Ag2FeGeS4 [I-4] / DFT-r2SCAN / single-axis rms displacement u_rms (Ag, 298 K) 0.168 angstrom / single-axis rms displacement u_rms (Fe, 298 K) 0.112 angstrom / single-axis rms displacement u_rms (Ge, 298 K) 0.100 angstrom / single-axis rms displacement u_rms (S, 298 K) 0.116 angstrom